Simulation summary

Th₃BSe₂ (space group #12) | r2SCAN+rVV10 | G-modulus 51 GPa | E-modulus 130 GPa